formula  symmetry  functional  result
SrIrTeO6  P312  r2SCAN  mean phonon frequency (Sr) 128 cm-1; mean phonon frequency (Ir) 194 cm-1; mean phonon frequency (Te) 243 cm-1; mean phonon frequency (O) 455 cm-1
Cl4MnRb2  I4/mmm  r2SCAN+U+rVV10  mean phonon frequency (Rb) 68 cm-1; mean phonon frequency (Mn) 158 cm-1; mean phonon frequency (Cl) 140 cm-1
GeSc2Te4  C2/m  r2SCAN+rVV10  mean phonon frequency (Sc) 179 cm-1; mean phonon frequency (Ge) 89 cm-1; mean phonon frequency (Te) 97 cm-1
CCaK2O8Si2  P6322  r2SCAN  mean phonon frequency (K) 137 cm-1; mean phonon frequency (Ca) 218 cm-1; mean phonon frequency (Si) 594 cm-1; mean phonon frequency (C) 1024 cm-1; mean phonon frequency (O) 488 cm-1
La2Se3  Pnma  r2SCAN+rVV10  mean phonon frequency (La) 110 cm-1; mean phonon frequency (Se) 131 cm-1
stibivanite (VSb2O5)  C2/c  r2SCAN+U  mean phonon frequency (V) 356 cm-1; mean phonon frequency (Sb) 159 cm-1; mean phonon frequency (O) 429 cm-1
GeMg2Se4  I-42m  r2SCAN+rVV10  mean phonon frequency (Mg) 246 cm-1; mean phonon frequency (Ge) 206 cm-1; mean phonon frequency (Se) 138 cm-1
O4SiZn2  Pbca  r2SCAN  mean phonon frequency (Zn) 186 cm-1; mean phonon frequency (Si) 581 cm-1; mean phonon frequency (O) 501 cm-1
N3Sc2Y  Immm  r2SCAN  mean phonon frequency (Y) 209 cm-1; mean phonon frequency (Sc) 257 cm-1; mean phonon frequency (N) 441 cm-1
BiS6Y3  R-3  r2SCAN+rVV10  mean phonon frequency (Y) 142 cm-1; mean phonon frequency (Bi) 87 cm-1; mean phonon frequency (S) 221 cm-1
Ca5Ge3  I4/mcm  r2SCAN  mean phonon frequency (Ca) 156 cm-1; mean phonon frequency (Ge) 126 cm-1
FeGd3O6  Cmc21  r2SCAN+U  mean phonon frequency (Gd) 139 cm-1; mean phonon frequency (Fe) 274 cm-1; mean phonon frequency (O) 401 cm-1